First-principles data

Task: estimate the HSE06 result for the (100) AuSn surface (space group No. 62) (17.3 Å film).
Answer: work function 4.29 eV

Q: What does PBEsol give for a (10-10) film of Y6MnSn2 (about 14 Å thick (on the ordered crystal's own axes))?
A: The work function is 3.19 eV.

Q: What does HSE06 give for a film, in (100) orientation, of AuIn3 (about 10 Å thick, with Cu for the outermost In) (remark: doubtful: the cells may differ in a second way, such as a distortion that only some of them made, so their differences needn't come from the stated change)?
A: The work function is 4.25 eV.

Q: What does HSE06 give for the (010) Hf3Mo2Pd surface (space group No. 65) (13.7 Å film)?
A: The work function is 4.53 eV.

Q: What does HSE06 give for the (10-10) PdPt2Te6 surface (space group No. 162) (12.1 Å film)?
A: The work function is 4.94 eV.

Q: What does r2SCAN+D4 give for an atomically thin sheet of C12Li (space group No. 191) (1 layer)?
A: The work function is 3.29 eV.

Q: What does rev-vdW-DF2 give for the (11-20) N3Nb2Ti surface (space group No. 187) (8.7 Å film)?
A: The work function is 4.24 eV.

Task: estimate the PBEsol result for the (101) Co8Ti surface (space group No. 139) (9.5 Å film) (remark: doubtful).
Answer: work function 4.55 eV

Task: estimate the r2SCAN result for the (010) AsCoNb surface (space group No. 62) (5.6 Å film).
Answer: work function 4.41 eV

Task: estimate the r2SCAN+SOC result for the (100) surface of LaPdAgSn2 (space group P4/nmm) (9.1 Å film).
Answer: work function 4.10 eV

Q: What does LDA give for the (10-10) Ga3Ge2NiSc3 surface (space group No. 189) (22.9 Å film)?
A: The work function is 3.66 eV.

Q: What does TASK give for the (110) vanadium phosphide surface (space group No. 109) (13.3 Å film)?
A: The work function is 3.79 eV.